Calculated properties

With HSE, we obtain for missing O atom with F added, near the boundary of amorphous Al₂O₃ on amorphous SiO₂ (1.7 Å deep in a-SiO₂, measured from interface 1) (remark: one site in one model; includes a wider rearrangement of the stack; not checked against measurements) an Eb (positive if bound) vs. interstitial F 4.7 Å into amorphous SiO₂, EF at the conduction band minimum of amorphous Al₂O₃ of 0.25 eV.

With LAK on r2SCAN geometries, we obtain for a Zn atom (bonded to 4 O at 1.97 to 2.07 Å) in a-InGaZnO (In:Ga:Zn = 1:2:1) (pristine, quenched model 5) (remark: such values missed their lab check; a learned potential made the glass) an electric quadrupole interaction constant C_Q(⁶⁷Zn) of 17.1 MHz.

With HSE06 on r2SCAN geometries, we obtain for a Ga atom (bonded to 4 O; to 5 O without the defect; 2.51 Å from the defect) at an O vacancy (charge 0; the missing O was bonded to 3 In and 1 Ga; nearest metals In at 1.7 Å, In at 2.3 Å, Ga at 2.5 Å, Ga at 2.8 Å and In at 2.8 Å) in amorphous In-Ga-Zn oxide (In:Ga:Zn = 2:3:1) (remark: such values missed their lab check; a learned potential made the glass) a ⁷¹Ga NMR quadrupolar coupling parameter C_Q of 10.8 MHz.

Calculations on the cleavage of the Si–Si bond in the Si cluster model SiH(SiH₃)₂-SiH₃ by HF in water (4 added explicit waters, c(etchant) = 1 mol/L, along the associative path) with r2SCAN-D4/SMD//B3LYP-D4 (remark: this method missed its lab check) yield a Gibbs free energy barrier at 25 °C (largest rise from the reactants or any preceding minimum) of 120.1 kJ mol⁻¹ and a log10(k_Eyring/s⁻¹) per bond at 25 °C with 1 mol/L etchant of -8.3.

With harmonic transition-state theory on rev-vdW-DF2, we obtain for the reaction MoCp(CO)* → Mo(Cp)* + CO* on Mo(111) (remark: this method missed its lab check on barriers; an adsorbate's ring lies on the surface, and has nearly left its metal) a log10 of the rate constant of the forward reaction in s⁻¹ at 200 °C of 11.6, a log10 of the rate constant of the forward reaction in s⁻¹ at 300 °C of 11.9 and a log10 of the rate constant of the forward reaction in s⁻¹ at 400 °C of 12.1.

With LAK on r2SCAN geometries, we obtain for an O atom (bonded to 1 Ga and 3 Zn at 1.88 to 2.14 Å) in Ga-Zn-O in the amorphous phase (Ga:Zn at. ratio 1:1) (pristine, quenched model 7) (remark: such values missed their lab check; a learned potential made the glass; the sign means little, as η is near 1) a ¹⁷O quadrupole coupling C_Q (eQV_zz/h) of -1.64 MHz.

With GGA-PBEsol, we obtain for Pca2₁ HfO₂ with 6.25% Lu on cation sites, compensated by vacancies on 1.56% of O sites ((001) epitaxial film, +2% biaxial strain, alloy modeled by one Hf₃₀Lu₂O₆₃ SQS) (remark: not checked against measurements) a mean static dielectric constant at fixed strain of 24.5, a static dielectric constant normal to the film at fixed strain of 24.5, an ε∞ (mean) of 5.06, an εaa(0) at fixed strain, a being the long axis of 21.2, a κ along b (static, fixed strain) of 27.7 and a static k value along the polar c axis at fixed strain of 24.5.

Calculations on Al_Hf near the a-HfO₂/a-Al₂O₃ interface (site in the amorphous HfO₂ film, 5.5 Å off interface 2, CN = 6 (O)) with HSE (remark: one site in one model; a metastable level; the glass itself may hold the carrier; this method missed its lab check; includes rebonding) yield a vertical trap level ET − EV(a-HfO₂) for charge 0 → -1 of 2.43 eV, a reorganization energy in the final charge state, q = 0 → -1 of 1.61 eV and a ΔQ between the relaxed geometries of charge states 0 and -1 of 8.7 amu^½ Å.

With PBEsol ΔSCF on r2SCAN+rVV10 geometries, we obtain for a Si atom (in C3H9Si; bonded to 3 C, and to O of the surface) of reacted SiMe3Cl (split into C3H9Si (on O) and Cl (on La)) on pristine (0001) facet of hexagonal-phase La₂O₃ (adsorbed at a surface density of 0.83 × 10¹⁴ per cm²) (remark: its lab check passed, but had no case like this; other products may be lower; a little less sure, as it converged slowly) a Si 2p3/2 core-level binding energy (CLBE, from the surface's pre-adsorption vacuum level, aligned to one measured peak) of 105.42 eV.

With r²SCAN, we obtain for the polar Pca2₁ phase of ZrO₂ with 12.5 cat.% La and 6.25 cat.% Mo (stress-free, Zr₂₆La₄Mo₂O₆₄ SQS supercell, one configuration) (remark: not checked against measurements; uncertain, as one strain is very soft) a Hill bulk modulus, BH of 125 GPa and a Hill shear modulus, GH of 68 GPa.

Calculations on an O atom (bonded to O, and to As of the surface) of intact adsorbed O2 on bare In0.5Ga0.5As(110) (coverage 0.69 per nm²) with PBEsol ΔSCF on r2SCAN+rVV10 geometries (remark: its lab check passed, but had no case like this; the alloy is an ordered stand-in; a bond of the surface opens; less sure, as electrons probably drifted into a level that the hole pulls down) yield an O 1s core-level binding energy (CLBE, from the surface's pre-adsorption vacuum level, aligned to one measured peak) of 536.54 eV.

With r²SCAN, we obtain for a free-standing 1.46 nm diameter [110] nanowire of PtAl2 (Fm-3m) (41 atoms per repeat, as Al27Pt14, 300 K, current along the wire, by projection on atomic spheres) a fraction of the ballistic conductance carried by undercoordinated atoms of 62.0 %.

Calculations on a Br(O) center in ferroelectric LN (R3c, No. 161) (μi = μi(pure element) for every species) with HSE (remark: a lower state may be missing; not checked against measurements) yield a formation energy with the Fermi level at midgap of 3.25 eV, a defect charge state q (EF at midgap) of 1 e, a defect formation energy of the +5 charge state for EF at the valence band edge of -6.30 eV, a defect formation energy of the +1 charge state for EF at the valence band edge of 0.68 eV, a defect formation energy of the 0 charge state for EF at the valence band edge of 5.22 eV and a defect formation energy of the -1 charge state for EF at the valence band edge of 9.96 eV.

Calculations on an O atom (bonded to 2 Ga and 2 Zn at 1.84 to 2.37 Å) in Ga-Zn-O in the amorphous phase (Ga:Zn at. ratio 1:2) (pristine, quenched model 5) with r2SCAN with semicore states (remark: such values missed their lab check; a learned potential made the glass) yield a ¹⁷O quadrupole coupling C_Q (eQV_zz/h) of 3.67 MHz.

Calculations on a La(Hf) center in hafnia (Pca2₁, No. 29) (spin magnetic moments of 3 and 2 μB in charge states +2 and +1, respectively) with r²SCAN (remark: the same atoms are lower as another defect; the spin is unsure; one charge would lose its carrier to a band) yield a mass-weighted atomic displacement between the relaxed +2 and +1 charge states of 2.74 amu^½ Å and a maximum displacement of any atom between the q = +2 and q = +1 geometries of 0.23 angstrom.

Calculations on Ru(CH2CHCHCH2)(PhEt) adsorbed on Ru(0001) precovered with 7.5 O per nm² (1.59 nm² cell, PhEt: ethylbenzene) with rev-vdW-DF2 (remark: this method missed its lab check on clean surfaces; an adsorbate's ring lies on the surface, and has nearly left its metal; an adsorbed state may be short-lived) yield a surface binding energy of the adsorbate, Eb (negative if bound) of -2.43 eV.

With transition-state theory on r2SCAN+rVV10, we obtain for the reaction Si-Si + HCl → Si-Cl + H-Si of one molecule with one Si-Si bond in Si₄₀O₇₀ model of amorphous SiOₓ with x = 1.75 (a single Si–Si bond, 2.3 Å, chosen for a low product, whose attacked Si has 3 O and 1 Si nearest neighbours and whose leaving Si has 3 O and 1 Si at angles of 110°, 110° and 111° to it) (remark: not checked against measurements; the glass is a bond-switching model; other bonds change too; the highest of 2 saddles; no tunnelling or back reaction) a decadic logarithm of the kinetic prefactor in s⁻¹ with the zero-point vibrational term at 25 °C of 11.9, a log10 of the reaction rate constant k in s⁻¹ at 400 °C, starting from the molecular precursor state beside the bond of -5.6, a log10(r/s⁻¹) for the per-bond rate r at 400 °C and an equilibrium gas pressure of 1 bar of -8.9, a decadic logarithm of the kinetic prefactor in s⁻¹ with the zero-point vibrational term at 400 °C of 11.8, a log10 of the reaction rate constant k in s⁻¹ at 900 °C, starting from the molecular precursor state beside the bond of 1.7 and a log10(r/s⁻¹) for the per-bond rate r at 900 °C and an equilibrium gas pressure of 1 bar of -2.6.

Calculations on the Be(Ga)–Be(Ga) complex in beta-gallium(III) oxide (C2/m, No. 12) (charge -1, spin 1/2, on the Ga site with 4 O at a mean 1.84 Å and the Ga site with 4 O at a mean 1.84 Å, about Cs symmetry, nucleus: Ga with 6 O at 1.92 to 2.12 Å, 2.12 Å from the atom with the most spin) with HSE (remark: the isotropic part lacks core polarization) yield a ⁶⁹Ga isotropic hyperfine coupling of -46.1 MHz and a ⁶⁹Ga anisotropic hyperfine parameter b (A∥ = a + 2b) of -0.99 MHz.

With HSE06//r2SCAN+rVV10, we obtain for the reaction O(surface) + F2(g) → 2 F(surface) + 1/2 O2(g) on fluorinated monoclinic ZrO2(001), with 7.5 bridging F per nm², after replacing 5.6 O per nm² by 2 F each (1.07 nm² cell) (remark: not checked against measurements) a ΔEr averaged over coverage from 0 to this value of -4.42 eV.

Calculations on the reaction 2 Ni(Me-amd)2(g) + SiH3CH3(g) → Ni2Si(s) + 4 CH3NC(CH3)NCH2(g) + 7/2 H2(g) + CH3(g) (Me-amd: N,N'-dimethylacetamidinate) with CCSD(T) with measured sublimation enthalpies and rev-vdW-DF2's formation energy of the solid yield a ΔHr at 298 K of 3.87 eV.

Calculations on the gas-phase reaction AlCl₂F + HCl → AlCl₃ + HF with ωB97X-D3(BJ) yield a singlet TS entropy relative to isolated reactants (T = 298 K, p = 1 bar) of -145.3 J/(mol K) and a ΔE_ZPE (singlet TS minus separated reactants) of 1.1 kJ mol⁻¹.

With rev-vdW-DF2, we obtain for an adlayer of OH on Al/Ru-terminated RuAl(110) (1.01 nm² cell) (remark: not checked against measurements; the surface itself rearranges) an average formation energy per adsorbed species at 13.8 per square nanometre, relative to H₂O and H₂ in the gas phase of -0.69 eV and an average formation energy per adsorbed species at 15.8 per square nanometre, relative to H₂O and H₂ in the gas phase of -0.61 eV.

With r2SCAN+rVV10, we obtain for the band of the bend of OH bonded to Ga and Si (one mode per cell) at the reacting site after the step O-SiMe3* + GaMe3 → O-GaMe2* + SiMe4 (earlier: SiMe3(NMe2) binds at O-H and loses NMe2 as HNMe2) on Q³ α-cristobalite SiO₂(101) surface (4.9 SiOH nm⁻²) (slab model with a cell area of 1.6 nm²) (remark: such values missed their lab check in r2SCAN+rVV10; the product may have lower forms) a harmonic vibrational frequency of 1087 1/cm and a harmonic freq. (deuterated, H → D) of 814 1/cm.

Calculations on the gas-phase dissociative electron attachment e⁻ + Zr(vinyl)(NMe2)3 → Zr(NMe2)3 + C2H3⁻ with B2GP-PLYP-D3(BJ)//ωB97X-D3(BJ) (remark: not checked against measurements) yield a thermodynamic threshold (T = 0 K) of 3.04 eV.

Calculations on tetragonal P42/nmc HfO₂ with Y substituting 12.5% of the cation sites and charge-compensating vacancies on 3.12% of the O sites (film constrained in plane to the (001) net of the polar phase, biaxially strained by -2%, own lowest-energy orientation, alloy modeled by one Hf₂₈Y₄O₆₂ SQS) with r2SCAN+rVV10 (remark: this method missed its lab check; the tetragonal cell is distorted, and is tetragonal only on average) yield a mean static dielectric constant at fixed strain of 29.0, a static dielectric constant ε33 along the film normal (fixed strain, 4-fold axis along the normal) of 25.0, a lowest principal clamped static permittivity ε^S of 24.4, an intermediate principal clamped static permittivity ε^S of 27.3 and a largest principal static dielectric constant at fixed strain of 35.4.

With PBEsol on HSE06 geometries, we obtain for S on P's site next to S on P's site in zinc-blende GaP (F-43m) (charge +1, spin 1/2, about C2v symmetry, nucleus: Ga with 2 P at 2.39 to 2.40 Å and 2 S at 2.53 Å, with the most spin) (remark: this charge is never the stable one) a ∫(ρ↑ − ρ↓) dV over the atom's Voronoi cell of 0.246 electrons.

Calculations on the reaction O-AlEt2* + H2O2 → O-AlEt(OEt)* + H2O (oxidant's insertion; following O-H* + AlEt3 → O-AlEt2* + C2H6; the grafted Al is bonded to one O and one OH of the surface) on hydroxylated α-Al2O3(0001), with 15.3 bridging OH per nm² (1.37 nm² cell) with r2SCAN+rVV10 yield a lower bound on the imaginary frequency of the transition state of 278 1/cm.

Calculations on (N₂)_i in amorphous In–Ga–Zn–O (In:Ga:Zn = 5:1:6) (adjacent to a void, where the 0 charge state is an intact N₂ molecule with one N coordinated to no cation and the other to Zn at 2.44 Å, EF at the conduction band edge, with respect to gaseous N₂) with r²SCAN (remark: a learned potential made the glass; not checked against measurements; without dispersion; one site in one model; includes a lasting rearrangement of the glass) yield an energy of formation for charge state 0 of 1.10 eV.

Calculations on the isolated Zr adatom on Pd(111) at an A step (square microfacet) with GGA-PBEsol (remark: the same calculation in r2SCAN+rVV10 missed its lab check on metal adatoms; one such structure, met by chance) yield an adsorption energy from the free atom, once it has entered or rearranged the surface of -9.790 eV.

Calculations on the gas-phase dissociation Hf(NMe2)3(OSiH3)⁻ → Hf(NMe2)2(OSiH3) + NMe2⁻ with ωB97M-V//ωB97X-D3(BJ) (remark: not checked against measurements; the ion is at best metastable) yield a dissociation energy D_0 of 3.10 eV.

With DD-PBE0 on HSE06 geometries, we obtain for the C(N)–C(N) complex in disilicon dinitride oxide (Cmc2₁, No. 36) (charge -1, spin 1/2, about C1 symmetry, nucleus: Si with 1 O at 1.64 Å, 1 N at 1.75 Å and 2 C at 1.75 to 1.80 Å, 1.8 Å from the atom with the most spin) (remark: the isotropic part lacks core polarization) a Si-29 contact hyperfine constant of 37.6 MHz and an anisotropic ²⁹Si hyperfine constant b (A∥ = a + 2b) of -0.63 MHz.

With HSE, we obtain for chlorine incorporated in place of oxygen in an amorphous In-Zn-O network (In-to-Zn ratio of 5 to 1) (remark: a learned potential made the glass; not checked against measurements; some sites trap no further electrons; some of its traps are shallow in r2SCAN, and may ionise in a larger cell) a transition energy E(+1/-1), standard deviation over sites of 0.42 eV.